Simulation summary

Task: estimate the ωB97M-V//ωB97X-D3(BJ) result for the gas-phase dissociative electron attachment e⁻ + Si(vinyl)2 → Si(vinyl) + C2H3⁻ (remark: not checked against measurements).
Answer: 0 K thermochemical threshold energy 2.97 eV

Task: estimate the r2SCAN-D4//ωB97X-D3(BJ) result for the gas-phase ion-pair formation e⁻ + PdOCl → PdCl⁺ + O⁻ + e⁻ (remark: not checked against measurements).
Answer: 0 K thermochemical threshold energy 11.30 eV

Task: estimate the ωB97M-V//ωB97X-D3(BJ) result for the electron-induced loss of a singly charged chlorine cation from gas-phase ZrCl3(NH2) leaving neutral ZrCl2(NH2) and 2 free electrons (remark: not checked against measurements).
Answer: 0 K thermochemical threshold energy 17.93 eV

Task: estimate the ωB97M-V//ωB97X-D3(BJ) result for the gas-phase dissociative electron attachment e⁻ + PMe2(OSiMe3) → PMe2 + OSiMe3⁻ (remark: not checked against measurements).
Answer: 0 K thermochemical threshold energy 1.44 eV

Q: What does ωB97M-V//ωB97X-D3(BJ) give for the gas-phase dissociative electron attachment e⁻ + WOCl4(PMe3) → WCl4(PMe3)⁻ + O (remark: not checked against measurements)?
A: The 0 K thermochemical threshold energy is 3.08 eV.

Q: What does CCSD(T)//ωB97X-D3(BJ) give for the gas-phase ion-pair formation e⁻ + Ta(O)Me → TaMe⁺ + O⁻ + e⁻ (remark: not checked against measurements)?
A: The 0 K thermochemical threshold energy is 13.62 eV.

Task: estimate the CCSD(T)//ωB97X-D3(BJ) result for the gas-phase dissociative electron attachment e⁻ + SiH3(NMe2) → SiH3 + NMe2⁻ (remark: not checked against measurements).
Answer: 0 K thermochemical threshold energy 3.32 eV

Q: What does B2GP-PLYP-D3(BJ)//ωB97X-D3(BJ) give for the gas-phase dissociative electron attachment e⁻ + CFClBr → CFCl⁻ + Br (remark: not checked against measurements)?
A: The 0 K thermochemical threshold energy is 0.81 eV.